Computed values

Within r²SCAN, the MgGa2GeO6 (100) surface (space group C2/c, #15) (8.3 Å film) is found to have a valence band maximum below the vacuum level of 7.70 eV.
Cu3Au-type PtCu3 was studied in HISS, where its mean density of states in a window of roughly ±0.4 eV centred on E_F equals 0.238 states/eV per atom.
The (10-10) surface of ZrTiGe (space group P-62m) (12.2 Å film) was studied in r²SCAN, where its work function Φ equals 3.59 eV.
Zn7S5Te2 (space group P1, #1) was studied in r²SCAN, where its cell length a equals 3.966 Å, its unit-cell edge length b equals 8.792 Å and its lattice parameter c equals 9.700 Å.
Within GGA-PBEsol, a thin (100)-oriented layer of CaFeC (about 12 Å thick (on the ordered crystal's own axes), with Y for the outermost Ca) is found to have a work function Φ of 3.70 eV.
Within optB88-vdW, a tin-for-zinc substitution in kesterite-type Cu2ZnGeTe4 (1 in 4) (remark: doubtful: it includes the strain energy of another functional's geometry) is found to have a ΔE_sub of 0.92 eV.
Within rMS-RPBEl, a neutral tin-on-bismuth antisite (site 1 of 2) in In12SnBi3 (space group P4/mmm, #123) (32-atom cell) (remark: doubtful) is found to have a mean density of states in a window of roughly ±0.4 eV centred on E_F of 0.457 states/eV per atom.
Within PET-OMat-S (machine-learned potential), the V3Mn2Al2 (10-11) surface (space group R-3m, #166) (10.6 Å film) is found to have a surface formation energy of 2.83 J m⁻².
Within SOGGA, the BaCaGe (100) surface (space group Pnma, #62) (17.0 Å film) (remark: doubtful: it includes the strain energy of another functional's geometry) is found to have a surface formation energy of 0.89 J m⁻².
MgZrZn2 (space group Fm-3m, #225) was studied in AM05, where its mean density of states in a window of roughly ±0.2 eV centred on E_F equals 0.320 states/eV per atom and its average Fermi velocity equals 5.443 10⁵ m/s.
Within HISS, Cd substituting for Sc in ScIn2AlN4 (space group Amm2) (1 in 4) is found to have a calculated width of the largest electronic gap close to E_F of 1.219 eV, a calculated ε(lowest unoccupied) − ε(highest occupied) of 0.806 eV, a total magnetic moment per cell of 1 μ_B and a highest spin moment of any atom of 0.354 μ_B.
A neutral iron monovacancy (6-fold site) in GdFe5 (space group P6/mmm, #191) (36-atom cell) was studied in r²SCAN, where its mean density of states in a window of roughly ±0.4 eV centred on E_F equals 0.744 states/eV per atom, its spin polarization near the Fermi level equals -54.72 %, its total magnetic moment per cell equals 24.34 μ_B and its highest spin moment of any atom equals 7.107 μ_B.